DFT results

r2SCAN+rVV10 run on rs-Zn0.67Mg0.33O with 4.17 cation% Be, stress-free, one quasi-random Zn30Mg16Be2O48 cell finished: mean Bader charge on Zn atoms = 1.32 e, mean Bader charge on Mg atoms = 1.75 e, mean Bader charge on Be atoms = 1.76 e, mean Bader charge on O atoms = -1.48 e
r2SCAN+rVV10 run on La-doped layered hexagonal ZnO with charge-compensating cation vacancies (La on 8.33%, vacancies on 4.17% of cation sites), layers held flat, stress-free, one quasi-random Zn42La4O48 cell finished: mean Bader charge on Zn atoms = 1.30 e, mean Bader charge on La atoms = 2.07 e, mean Bader charge on O atoms = -1.31 e